Calculated properties

Crystal, System, Method, Total spin-up minus spin-down population of the Au atoms [electrons], Total spin-up minus spin-down population of the F atoms [electrons], Total spin-up minus spin-down population of the Si atoms [electrons]
diamond cubic Si, "Au(Si)–F(i) pair, charge +1, spin 1/2, about Cs symmetry", r2SCAN on HSE06 geometries, 0.11, 0.01, 0.87